Calculated properties

Formula	Case	Theory	Remark	Result
a free-standing (011) film of 3 cation layers cut from antipolar orthorhombic (Pbca) Hf0.5Zr0.5O2	indexed on a 10.0 × 5.2 × 5.1 Å cell, Hf and Zr in alternate planes, bare	LDA on r2SCAN+rVV10 geometries	not checked against measurements; the film left that phase as it relaxed, and what it became depends on the search	excess energy per surface area (mean of both faces, relative to the crystal) 1.665 J/m²; energy relative to the bulk monoclinic (P21/c) phase 1291.9 meV per cation; magnitude of the difference between its faces' vacuum levels 0.58 eV
freestanding ZrO2 membrane with (111) faces and 5 cation layers, derived from the polar oIII polymorph (Pca2_1)	c as polar axis, F⁻ bound to the positive polar surface and F on O sites of the negative one, areal density 2 per 46 Å² each	r2SCAN+rVV10	not checked against measurements; includes the effect of the field from its faces' net charge	excess energy per surface area (mean of both faces, relative to the crystal and free HF and H2O at 0 K) 0.498 J/m²; energy relative to the bulk monoclinic (P21/c) phase and free HF and H2O at 0 K 177.1 meV per cation; energy change from the bare film (per pair of charges put on the faces, taking up HF and giving off H2O, negative if favorable) -3.115 eV
freestanding HfO2 membrane with (001) faces and 2 cation layers, derived from the polar oIII polymorph (Pca2_1)	polar axis [001], (1×2) surface cell of 52 Å², 1 O²⁻ per cell transferred from the P− to the P+ surface, signs refer to the as-cut polarization	HSE06 on r2SCAN+rVV10 geometries	not checked against measurements; the film left that phase as it relaxed, and what it became depends on the search	excess energy per surface area (mean of both faces, relative to the crystal) 1.266 J/m²; energy relative to the bulk monoclinic (P21/c) phase 1107.5 meV per cation; vacuum level at the polarization's positive face minus that at its negative face 0.00 eV